According to r²SCAN+SOC, CoMnCaC2 (I-4m2, #119) has an orbital moment μ_L of Mn for spins parallel to the c axis of 0.004 Bohr magnetons, a Mn orbital magnetic moment (spin quantization axis along a) of 0.016 Bohr magnetons and a Co orbital magnetic moment (spin quantization axis along a) of 0.011 Bohr magnetons.
At the r²SCAN+SOC level, Y5Zr4Co4 (I4/m) shows an orbital moment μ_L of Zr for spins parallel to the c axis of -0.007 Bohr magnetons and a Zr orbital magnetic moment (spin quantization axis along a) of -0.009 Bohr magnetons.
At the r²SCAN+SOC level, Au6CuMn2 (P42/mnm, #136) shows an orbital moment μ_L of Mn for spins parallel to the c axis of 0.000 Bohr magnetons and a Mn orbital magnetic moment (spin quantization axis along a) of 0.004 Bohr magnetons.
According to r²SCAN+SOC, CuGdO2 (R-3m, #166) has an orbital moment μ_L of Gd for spins parallel to [−0.03 −0.07 1] of 0.020 Bohr magnetons and a Gd orbital magnetic moment (spin quantization axis along a) of 0.017 Bohr magnetons.
According to r²SCAN+SOC, FeLaCaO4 (C2221, #20) has an orbital magnetic moment of iron with spins along the b axis of 0.017 Bohr magnetons and an orbital moment μ_L of Fe for spins parallel to the c axis of 0.017 Bohr magnetons.
According to r²SCAN+SOC, BiRuSbO6 (P-31c) has an orbital moment μ_L of Ru for spins parallel to the c axis of -0.014 Bohr magnetons, an orbital moment μ_L of O for spins parallel to the c axis of 0.003 Bohr magnetons, a Ru orbital magnetic moment (spin quantization axis along [1 −1 0]) of 0.081 Bohr magnetons and an O orbital magnetic moment (spin quantization axis along [1 −1 0]) of 0.003 Bohr magnetons.
According to r²SCAN+SOC, FeV3 (P4/mmm, #123) has an orbital moment μ_L of Fe for spins parallel to the c axis of 0.036 Bohr magnetons and a Fe orbital magnetic moment (spin quantization axis along a) of 0.035 Bohr magnetons.
According to r²SCAN+SOC, Cr2PdAg2O6 (C2/m, #12) has a Cr orbital magnetic moment (spin quantization axis along [103]) of -0.024 Bohr magnetons and an orbital moment μ_L of Cr for spins parallel to [1 0 −0.02] of -0.022 Bohr magnetons.
According to r²SCAN+SOC, Rh9Cr2V (P4/mmm, #123) has an orbital moment μ_L of Cr for spins parallel to the c axis of 0.006 Bohr magnetons and a Cr orbital magnetic moment (spin quantization axis along a) of 0.007 Bohr magnetons.
According to r²SCAN+SOC, Zn2Rh5Fe (I4/mmm, #139) has an orbital moment μ_L of Fe for spins parallel to the c axis of 0.054 Bohr magnetons and a Fe orbital magnetic moment (spin quantization axis along a) of 0.056 Bohr magnetons.
According to r²SCAN+SOC, FeRaIO6 (P312, #149) has an orbital moment μ_L of Fe for spins parallel to [−0.09 0 1] of 0.015 Bohr magnetons and an orbital moment μ_L of Fe for spins parallel to [1 0 0.07] of 0.015 Bohr magnetons.
According to r²SCAN+SOC, ZrCrB4 (Cmmm) has a Cr orbital magnetic moment (spin quantization axis along a) of -0.007 Bohr magnetons.